Computed values

[r²SCAN] Ba8S7O (P-3m1, #164): ΔE_mix vs. P63/mmc BaO and P63/mmc BaS = 57.58 meV per atom